Simulation summary

Formula; Space group; Functional; Result
AgCdAsTe3; Cc; r2SCAN+rVV10; "mean Bader basin volume (Ag) 23.2 Å³; mean Bader basin volume (Cd) 23.2 Å³; mean Bader basin volume (As) 23.9 Å³; mean Bader basin volume (Te) 35.4 Å³"
C8H7NdO9; P-1; r2SCAN+rVV10; "mean Bader basin volume (Nd) 15.7 Å³; mean Bader basin volume (H) 4.0 Å³; mean Bader basin volume (C) 6.2 Å³; mean Bader basin volume (O) 15.3 Å³"
AgSb3S5; C2/m; DFT-r2SCAN; "mean Bader basin volume (Ag) 19.8 Å³; mean Bader basin volume (Sb) 21.2 Å³; mean Bader basin volume (S) 25.9 Å³"
Dy9Sb5O5; P4/n; DFT-r2SCAN; "mean Bader basin volume (Dy) 16.7 Å³; mean Bader basin volume (Sb) 41.7 Å³; mean Bader basin volume (O) 13.5 Å³"
KBaUBr6; P-31c; r2SCAN+U; "mean Bader basin volume (K) 23.6 Å³; mean Bader basin volume (Ba) 29.2 Å³; mean Bader basin volume (U) 22.9 Å³; mean Bader basin volume (Br) 46.5 Å³"
WNi6Rh; I4/mmm; DFT-r2SCAN; "mean Bader basin volume (W) 13.0 Å³; mean Bader basin volume (Ni) 10.9 Å³; mean Bader basin volume (Rh) 14.2 Å³"
C22H26CuF6N6O2Si; P-1; r2SCAN+rVV10; mean Bader basin volume (F) 14.5 Å³
BaMg3Si2; C2/m; DFT-r2SCAN; "mean Bader basin volume (Ba) 28.3 Å³; mean Bader basin volume (Mg) 8.3 Å³; mean Bader basin volume (Si) 45.7 Å³"
Cu2MnTe4; Imma; DFT-r2SCAN; "mean Bader basin volume (Cu) 15.1 Å³; mean Bader basin volume (Mn) 12.4 Å³; mean Bader basin volume (Te) 32.6 Å³"
Rb2NpCl4F2; C2/m; r2SCAN+U; "mean Bader basin volume (Rb) 28.4 Å³; mean Bader basin volume (Np) 17.8 Å³; mean Bader basin volume (Cl) 33.5 Å³; mean Bader basin volume (F) 18.3 Å³"
MgAu6; P4/mmm; DFT-r2SCAN; "mean Bader basin volume (Mg) 5.5 Å³; mean Bader basin volume (Au) 21.0 Å³"
NiPt3; Pnma; DFT-r2SCAN; "mean Bader basin volume (Ni) 10.3 Å³; mean Bader basin volume (Pt) 15.8 Å³"
Cs3Tl3CaCl8; R-3m; r2SCAN+rVV10; "mean Bader basin volume (Cs) 38.2 Å³; mean Bader basin volume (Tl) 33.1 Å³; mean Bader basin volume (Ca) 13.3 Å³; mean Bader basin volume (Cl) 35.0 Å³"
Sc5Ga; Cm; DFT-r2SCAN; "mean Bader basin volume (Sc) 21.0 Å³; mean Bader basin volume (Ga) 32.6 Å³"
SrNiF5; C2/c; r2SCAN+U; "mean Bader basin volume (Sr) 16.9 Å³; mean Bader basin volume (Ni) 7.1 Å³; mean Bader basin volume (F) 15.9 Å³"
Mg5Zn6Al; Immm; DFT-r2SCAN; "mean Bader basin volume (Mg) 6.4 Å³; mean Bader basin volume (Zn) 26.3 Å³; mean Bader basin volume (Al) 14.3 Å³"
Y5ZrAg4; P4/mmm; DFT-r2SCAN; "mean Bader basin volume (Y) 17.9 Å³; mean Bader basin volume (Zr) 35.7 Å³; mean Bader basin volume (Ag) 30.3 Å³"
Ca2YCu9; P63/mmc; DFT-r2SCAN; "mean Bader basin volume (Ca) 13.3 Å³; mean Bader basin volume (Y) 15.7 Å³; mean Bader basin volume (Cu) 16.2 Å³"
Sr3HgPtO6; R-3c; DFT-r2SCAN; "mean Bader basin volume (Sr) 16.2 Å³; mean Bader basin volume (Hg) 20.1 Å³; mean Bader basin volume (Pt) 11.8 Å³; mean Bader basin volume (O) 13.1 Å³"
pyrite-type RhSe2; -; DFT-r2SCAN; "mean Bader basin volume (Rh) 15.9 Å³; mean Bader basin volume (Se) 19.7 Å³"
Pb2PdBr6; P21/c; r2SCAN+rVV10; "mean Bader basin volume (Pb) 24.1 Å³; mean Bader basin volume (Pd) 17.8 Å³; mean Bader basin volume (Br) 32.6 Å³"
TbAl3; R-3m; DFT-r2SCAN; "mean Bader basin volume (Tb) 18.0 Å³; mean Bader basin volume (Al) 19.9 Å³"
Zr2GaSi; Amm2; DFT-r2SCAN; "mean Bader basin volume (Zr) 15.7 Å³; mean Bader basin volume (Ga) 20.2 Å³; mean Bader basin volume (Si) 22.1 Å³"
Y2ScAu2; P4/mbm; DFT-r2SCAN; "mean Bader basin volume (Y) 16.5 Å³; mean Bader basin volume (Sc) 19.4 Å³; mean Bader basin volume (Au) 34.1 Å³"
Na2Cu2PoO6; C2/m; r2SCAN+U; "mean Bader basin volume (Na) 8.3 Å³; mean Bader basin volume (Cu) 10.4 Å³; mean Bader basin volume (Po) 12.0 Å³; mean Bader basin volume (O) 15.4 Å³"
C2H4F7OSb; P21/c; r2SCAN+rVV10; "mean Bader basin volume (Sb) 8.2 Å³; mean Bader basin volume (H) 5.0 Å³; mean Bader basin volume (C) 7.3 Å³; mean Bader basin volume (O) 13.2 Å³; mean Bader basin volume (F) 15.5 Å³"
Cs4TlBr5; I4; r2SCAN+rVV10; "mean Bader basin volume (Cs) 40.5 Å³; mean Bader basin volume (Tl) 36.4 Å³; mean Bader basin volume (Br) 46.6 Å³"
Mg3In2Sn; P4/mmm; DFT-r2SCAN; "mean Bader basin volume (Mg) 8.1 Å³; mean Bader basin volume (In) 37.5 Å³; mean Bader basin volume (Sn) 38.1 Å³"
Ca3Zn4Al7; C2/m; DFT-r2SCAN; "mean Bader basin volume (Ca) 13.8 Å³; mean Bader basin volume (Zn) 24.6 Å³; mean Bader basin volume (Al) 18.2 Å³"
CaMg14ZnO16; Pmmm; DFT-r2SCAN; "mean Bader basin volume (Ca) 9.6 Å³; mean Bader basin volume (Mg) 4.6 Å³; mean Bader basin volume (Zn) 8.4 Å³; mean Bader basin volume (O) 14.2 Å³"
NaTl2HgCl5; Cmc21; r2SCAN+rVV10; "mean Bader basin volume (Na) 9.5 Å³; mean Bader basin volume (Tl) 30.5 Å³; mean Bader basin volume (Hg) 20.4 Å³; mean Bader basin volume (Cl) 30.7 Å³"
SiH4Se; Amm2; r2SCAN+rVV10; "mean Bader basin volume (Si) 7.4 Å³; mean Bader basin volume (H) 11.5 Å³; mean Bader basin volume (Se) 39.1 Å³"